First-principles data

| compound | symmetry | functional | calculated band gap [eV] |
|---|---|---|---|
| BBeSi | No. 216 | r²SCAN+SOC | 0.0 |